{"formula": "HfN", "sg": "Fm-3m", "case": "Ru on N's site", "xc": "r2SCAN", "remark": "not checked against measurements", "Ru impurity formation energy, referenced to bulk Ru and N2 [eV]": 7.39}
{"formula": "orthorhombic nickel monosilicide", "sg": "Pnma", "case": "Zn interstitial defect (Zn(i))", "xc": "RPBE on r2SCAN geometries", "remark": "not checked against measurements; it pushes an atom of Ni off its site", "solution energy of Zn relative to bulk Zn [eV]": 2.24}
{"formula": "hydrogenated amorphous silicon nitride (SiN:H) with 20% H (modelled as Si44N62H26)", "case": "one Kr atom, at one cell's lowest site, centred 2.19 Å from the nearest atom of the undisturbed glass, closest contact Kr to H 2.49 Å", "xc": "r2SCAN+rVV10", "remark": "not checked against measurements; the glass is a bond-switching model", "E(host + dissolved gas) − E(host) − E(free gas) [eV]": 0.46, "change in zero-point energy on dissolution [eV]": 0.02}
{"formula": "non-crystalline sp² BN", "case": "one HCl molecule, at the minimum-energy site of one simulation cell, centre 3.25 Å from the closest atom of the guest-free glass, closest contact H···N = 2.16 Å", "xc": "r2SCAN+rVV10", "remark": "not checked against measurements; the glass is a bond-switching model; for the intact gas, which may also react with the glass", "E(host + dissolved gas) − E(host) − E(free gas) [eV]": -0.67, "change in zero-point energy on dissolution [eV]": 0.05}
{"formula": "Nb2O5 (amorphous)", "case": "one Ne atom, at the minimum-energy site of one simulation cell, centre 2.89 Å from the closest atom of the guest-free glass, closest contact Ne···O = 2.91 Å", "xc": "rev-vdW-DF2 on r2SCAN+rVV10 geometries", "remark": "not checked against measurements; a learned potential made the glass", "E(host + dissolved gas) − E(host) − E(free gas) [eV]": -0.10}
{"formula": "cubic OsAl", "sg": "Pm-3m", "case": "V_Os–H complex, H coordination: 1 Os + 4 Al, incl. E_f of the Os vacancy, μ_H from H2(g), μ_Os from elemental Os", "xc": "PBEsol on rescaled r2SCAN geometries", "remark": "not checked against measurements", "dissolution energy neglecting zero-point vibrations [eV]": 1.07, "dissolution energy with r2SCAN zero-point correction [eV]": 1.14}
{"formula": "interstitially incorporated Sn in amorphous AlN", "case": "+1 charge state, Fermi level at the middle of the gap, averaged over supercells using the most stable site in each", "xc": "r2SCAN", "remark": "not checked against measurements; a learned potential made the glass; the glass settled further in some cells", "solution energy relative to bulk Sn [eV]": 2.61, "solution energy with a gas-phase Sn atom as reference [eV]": -0.52}
{"formula": "organosilicate glass (SiCOH) with CH3/Si = 1/3 (Si30C10O55H30 model)", "case": "one triplet O2 molecule, at the minimum-energy site of one simulation cell, centre 2.75 Å from the closest atom of the guest-free glass, closest contact O···H = 2.55 Å", "xc": "PBE0-D3(BJ) on r2SCAN+rVV10 geometries", "remark": "not checked against measurements; the glass is a bond-switching model; the search can miss sites where the gas takes an electron or reacts", "E(host + dissolved gas) − E(host) − E(free gas) [eV]": -0.18}
{"formula": "cubic aluminum", "sg": "Fm-3m", "case": "vacancy-trapped fluorine, F coordination: 3 Al, incl. E_f(vacancy), F source: F2 gas", "xc": "RPBE on rescaled r2SCAN geometries", "remark": "not checked against measurements", "dissolution energy neglecting zero-point vibrations [eV]": -2.12, "dissolution energy with r2SCAN zero-point correction [eV]": -2.10}
{"formula": "low-k organosilicate glass (SiCOH) with a 2:3 CH3:Si ratio (Si27C18O45H54 supercell)", "case": "one N2 molecule, at the minimum-energy site of one simulation cell, centre 2.72 Å from the closest atom of the guest-free glass, closest contact N···H = 2.64 Å", "xc": "rev-vdW-DF2 on r2SCAN+rVV10 geometries", "remark": "not checked against measurements; the glass is a bond-switching model", "E(host + dissolved gas) − E(host) − E(free gas) [eV]": -0.21}
{"formula": "tetragonal titanium trialuminide", "sg": "I4/mmm", "case": "Na dopant on an Al site (Na(Al)), energetically preferred site among the inequivalent ones", "xc": "RPBE on r2SCAN geometries", "remark": "not checked against measurements", "solution energy of Na relative to bulk Na and bulk Al [eV]": 2.56}
{"formula": "interstitially incorporated K in amorphous LaAlO3", "case": "+1 charge state, Fermi level at the middle of the gap, averaged over supercells using the most stable site in each", "xc": "DD-PBE0 on r2SCAN geometries", "remark": "not checked against measurements; a learned potential made the glass", "solution energy with a gas-phase K atom as reference [eV]": -1.66}